First-principles data

diffusion Monte Carlo on cohesion (with LDA's fixed nodes, against r²SCAN) run on MgP2S2Si2 [#43] finished: DMC correction to E_coh = -0.01 eV per atom
diffusion Monte Carlo on cohesion (with LDA's fixed nodes, against r²SCAN) run on Li2O6SiTe [#146] finished: DMC correction to E_coh = -0.09 eV per atom
diffusion Monte Carlo on cohesion (with LDA's fixed nodes, against r²SCAN+rVV10) run on chalcopyrite magnesium silicon nitride [#122] finished: DMC correction to E_coh = -0.13 eV per atom
diffusion Monte Carlo on cohesion (with LDA's fixed nodes, against r²SCAN) run on BaN2Si [#64] finished: DMC correction to E_coh = 0.08 eV per atom
diffusion Monte Carlo on cohesion (with LDA's fixed nodes, against r²SCAN+rVV10) run on sellaite (magnesium fluoride) finished: DMC correction to E_coh = -0.08 eV per atom
diffusion Monte Carlo on cohesion (with LDA's fixed nodes, against r²SCAN+rVV10) run on As2Be4Te [#137] finished: DMC correction to E_coh = -0.34 eV per atom
diffusion Monte Carlo on cohesion (with LDA's fixed nodes, against r²SCAN+rVV10) run on o-B6S finished: DMC correction to E_coh = -0.26 eV per atom
diffusion Monte Carlo on cohesion (with LDA's fixed nodes, against r²SCAN) run on distorted antiperovskite AsCa3N finished: DMC correction to E_coh = -0.24 eV per atom
diffusion Monte Carlo on cohesion (with LDA's fixed nodes, against r²SCAN+rVV10) run on AsF5 [P63/mmc] finished: DMC correction to E_coh = -0.04 eV per atom
diffusion Monte Carlo on cohesion (with LDA's fixed nodes, against r²SCAN) run on AsBa2N3 [#63] finished: DMC correction to E_coh = -0.06 eV per atom
diffusion Monte Carlo on cohesion (with LDA's fixed nodes, against r²SCAN) run on Cs2P2Si [#72] finished: DMC correction to E_coh = 0.02 eV per atom
diffusion Monte Carlo on cohesion (with LDA's fixed nodes, against r²SCAN) run on Rh2O3(II)-type alumina finished: DMC correction to E_coh = 0.00 eV per atom
diffusion Monte Carlo on cohesion (with LDA's fixed nodes, against r²SCAN+rVV10) run on K2PtCl6-type I6Rb2Zr finished: DMC correction to E_coh = -0.05 eV per atom
diffusion Monte Carlo on cohesion (with LDA's fixed nodes, against r²SCAN) run on hydrogen silsesquioxane (H2Si2O3) [#150] finished: DMC correction to E_coh = 0.07 eV per atom
diffusion Monte Carlo on cohesion (with LDA's fixed nodes, against r²SCAN+rVV10) run on NaO8Sb2Sc3 [#164] finished: DMC correction to E_coh = -0.26 eV per atom
diffusion Monte Carlo on cohesion (with LDA's fixed nodes, against r²SCAN) run on BaI4Li2 [#97] finished: DMC correction to E_coh = 0.09 eV per atom
diffusion Monte Carlo on cohesion (with LDA's fixed nodes, against r²SCAN) run on Cl3Rb4Si [#217] finished: DMC correction to E_coh = 0.09 eV per atom
diffusion Monte Carlo on cohesion (with LDA's fixed nodes, against r²SCAN) run on MgBe2P2 [P-3m1] finished: DMC correction to E_coh = -0.26 eV per atom
diffusion Monte Carlo on cohesion (with LDA's fixed nodes, against r²SCAN) run on Be2PN3 [Cmc21] finished: DMC correction to E_coh = -0.09 eV per atom
diffusion Monte Carlo on cohesion (with LDA's fixed nodes, against r²SCAN+rVV10) run on sulfur difluoride (SF2) [#136] finished: DMC correction to E_coh = -0.26 eV per atom
diffusion Monte Carlo on cohesion (with LDA's fixed nodes, against r²SCAN) run on As2Cs2Si [#72] finished: DMC correction to E_coh = 0.06 eV per atom
diffusion Monte Carlo on cohesion (with LDA's fixed nodes, against r²SCAN) run on AlBe4NO4 [#166] finished: DMC correction to E_coh = -0.16 eV per atom
diffusion Monte Carlo on cohesion (with LDA's fixed nodes, against r²SCAN) run on Mg2O12Zr5 [#2] finished: DMC correction to E_coh = 0.00 eV per atom
diffusion Monte Carlo on cohesion (with LDA's fixed nodes, against r²SCAN+rVV10) run on bromine pentafluoride (BrF5) [#36] finished: DMC correction to E_coh = -0.31 eV per atom
diffusion Monte Carlo on cohesion (with LDA's fixed nodes, against r²SCAN) run on chalcopyrite BeSiN2 [I-42d] finished: DMC correction to E_coh = -0.04 eV per atom
diffusion Monte Carlo on cohesion (with LDA's fixed nodes, against r²SCAN) run on BeCMg [#129] finished: DMC correction to E_coh = -0.24 eV per atom
diffusion Monte Carlo on cohesion (with LDA's fixed nodes, against r²SCAN+rVV10) run on IO12SbTe2 [#2] finished: DMC correction to E_coh = -0.36 eV per atom
diffusion Monte Carlo on cohesion (with LDA's fixed nodes, against r²SCAN) run on wurtzite BeS [P63mc] finished: DMC correction to E_coh = -0.20 eV per atom
diffusion Monte Carlo on cohesion (with LDA's fixed nodes, against r²SCAN+rVV10) run on rock-salt barium sulfide finished: DMC correction to E_coh = -0.28 eV per atom
diffusion Monte Carlo on cohesion (with LDA's fixed nodes, against r²SCAN) run on KO2Sc [#122] finished: DMC correction to E_coh = -0.08 eV per atom
diffusion Monte Carlo on cohesion (with LDA's fixed nodes, against r²SCAN) run on Sb2O5 [C2/c] finished: DMC correction to E_coh = 0.11 eV per atom
diffusion Monte Carlo on cohesion (with LDA's fixed nodes, against r²SCAN) run on zinc-blende boron phosphide [#216] finished: DMC correction to E_coh = -0.06 eV per atom